Simulation summary

Q: What does r²SCAN give for the Mg-Ti-Pt compound MgTi₂Pt₂ in P4/mbm?
A: The bare intraband plasma frequency ħω_p is 3.34 eV, the smallest principal value of unscreened ħω_p is 2.29 eV, the lowest bulk plasmon energy is 12.57 eV, the negative of the ratio of the real to the imaginary part of the permittivity at 633 nm is 0.03, the opaque-surface solar absorptance α_sol is 41 % and the T_lum (film thickness 10 nm) is 22 %.